Calculated properties

HSE06+D3(BJ) predicts that 1T-TiSe2 in P-3m1, #164 has a density of states N(E) averaged over approximately E_F ± 0.4 eV of 0.179 states/eV per atom. DFT (r2SCAN) predicts that N substituting for C (site 3 of 5) in WTi2Si2C5 in R3m (1 in 20) has a unit-cell edge length a of 3.170 Å, a cell length c of 40.90 Å, an average distance from the dopant site to its 4 nearest neighbors of 1.950 Å and a relative variation of the volume per atom of -0.650 %. hybrid DFT (HSE06) predicts that trigonal Ti6In2N in P-3m1, #164 has a density of states N(E) averaged over approximately E_F ± 0.2 eV of 0.823 states/eV per atom. hybrid DFT (HSE06) predicts that monoclinic SrN(001) in C2/m, #12 (slab thickness = 6.6 Å) (remark: doubtful: it includes the strain energy of another functional's geometry) has a surface formation energy of 0.5 J/m2. r²SCAN+rVV10 predicts that a neutral P-on-Pd antisite (site 1 of 3) in MgPd3P in P-1 (30-atom cell) has a density of states N(E) averaged over approximately E_F ± 0.4 eV of 0.374 states/eV per atom. PBEsol+DMFT gives orthorhombic Fe5Co6Ga(001) in Immm, #71 (slab thickness = 6.0 Å) a largest long-lived d-shell local moment in the paramagnetic state of 2.597 μB and a highest instantaneous on-site magnetic moment of the d electrons of 2.793 μB. DFT (LDA) gives SnHgSe2 in R3m a lowest zone-centre optic mode frequency (negative when imaginary) of 26.65 cm^-1. DFT (r2SCAN) predicts that N substituting for O in RbYbO2 in R-3m (1 in 14) has a unit-cell edge length a of 3.428 Å, a cell length c of 19.46 Å, an average distance from the dopant site to its 3 nearest neighbors of 2.275 Å and a relative variation of the volume per atom of 0.347 %.